With RPBE//rev-vdW-DF2, we obtain for SiCl3OH* → SiCl2OH* + Cl* on the Si-terminated tetragonal MoSi2(112) surface (remark: the reactant is unbound in this method, so this means little) an activation energy from the adsorbed reactant of 1.00 eV.
With r²SCAN+rVV10//rev-vdW-DF2, we obtain for the elementary step SiFI2* → SiFI* + I* at the Ni/Si-terminated (111) surface of NiSi (remark: the same calculation in rev-vdW-DF2 missed its lab check) an activation energy from the adsorbed reactant of 0.08 eV.
With rev-vdW-DF2, we obtain for the elementary step CH3CH* + * → CH3* + CH* on Mo(110) (remark: this method missed its lab check) an activation energy from the adsorbed reactant of 0.98 eV.
Calculations on H–P bond scission of PH* to H* + P* over the Al termination of RuAl(100) with rev-vdW-DF2 (remark: this method missed its lab check) yield an activation energy from the adsorbed reactant of 0.12 eV.